At the r2SCAN level, Mg6MnSe8 [Fm-3m] (at 600 K) shows an upper cut-off frequency enclosing 50% of the integrated spectral thermal conductivity κ(ω) for 100 nm grains of 66 1/cm and an upper cut-off frequency enclosing 90% of the integrated spectral thermal conductivity κ(ω) for 100 nm grains of 155 1/cm.
According to PBEsol, PtNi [R-3m] has a resistivity ρ at 300 K of 4.4 μΩ cm.
At the r2SCAN level, nabimusaite (KCa12Si4O26S2F) shows a specific heat at constant volume at 298 K of 0.731 kJ/(kg K).
At the r2SCAN level, Ba2AgB2O6 [C2/m] shows a volume of 14.3 Å³/atom.
According to r2SCAN+rVV10, InCuTeS [Cc] has a specific heat at constant volume at 298 K of 0.278 kJ/(kg K).
According to HSE06 + spin-orbit coupling, p-type carriers in AuAg2PS4 [Fmm2] has a peak τ-scaled power factor σS²/τ at 300 K of 15 ×10¹⁰ W/(m K² s), a peak τ-scaled power factor σS²/τ at 600 K of 32 ×10¹⁰ W/(m K² s) and a peak τ-scaled power factor σS²/τ at 900 K of 42 ×10¹⁰ W/(m K² s).
According to r2SCAN+rVV10, Sn2SiF8 [C2/m] has a formation energy per atom of -2.89 eV/atom.
At the HSE06 + spin-orbit coupling level, conduction-band electrons in Al5Sb3Te3 [Pmm2] shows a Seebeck coefficient (1e+18 cm⁻³ doping, 600 K) of -605 μV/K, a Seebeck coefficient (1e+19 cm⁻³ doping, 600 K) of -410 μV/K, a Seebeck coefficient (1e+20 cm⁻³ doping, 600 K) of -232 μV/K and a Seebeck coefficient (1e+21 cm⁻³ doping, 600 K) of -94 μV/K.